Simulation summary

Calculations on an oxygen dopant on a nitrogen site (ON) (next to 4 Hf and 2 Zr) in HfZr3TiN5 (I4mm) (1 in 25) with hybrid DFT (HSE06) yield a DOS within ~0.4 eV of EF of 0.303 states/eV per atom.

With MN15-L, we obtain for Cl substituting for P (next to 4 Hf and 2 Sc) in Sc3Hf5P8 (R-3m) (12.5% Cl) a DOS within ~0.4 eV of EF of 0.288 states/eV per atom.